Formula	Space group	Case	Method	Remark	Result
CdHgS$_2$	Pmc2$_1$	(010) surface, slab thickness = 7.2 Å	HSE06 hybrid DFT	-	γ$_{surf}$ 0.19 J/m2
AuAg$_3$In$_8$	Pm-3m	-	r2SCAN meta-GGA	-	unit cell dimension a 6.599 angstrom; D$_{calc}$ 8.317 g/cm3; avg. NN distance r$_{NN}$ 2.854 angstrom; min. internuclear distance 2.852 angstrom
ScCu2Si	Cmcm	(001) surface, 6.3 Å film	HISS	-	average DOS within approximately ±0.2 eV of the Fermi level 0.361 states/eV per atom
Ba$_2$LaHfO$_6$	C2/m	neutral Hf-on-Ba antisite defect (Hf$_{\mathrm{Ba}}$), 30-atom simulation cell	DFT (PBEsol)	-	average DOS within approximately ±0.4 eV of the Fermi level 0.619 states/eV per atom
SrPtGa	P-6m2	(11-20) surface, 6.5 Å film	r2SCAN meta-GGA	-	γ$_{surf}$ 0.98 J/m2
6H-BaRuO3	P63/mmc	Sb substituting for Ru (site 2 of 2), 1 in 6	r2SCAN+rVV10	-	average DOS within approximately ±0.4 eV of the Fermi level 0.587 states/eV per atom
HfPdSi	P2$_1$/m	-	HSE12s	-	average DOS within approximately ±0.4 eV of the Fermi level 0.218 states/eV per atom
PuAl$_2$	Fd-3m	Hf substitutional on Pu (Hf$_{\mathrm{Pu}}$), substitution level 1/16	r2SCAN meta-GGA	doubtful: the cell isn't fully relaxed	net spin magnetisation per cell 5.998 μ_B; maximum local spin moment 5.141 μ_B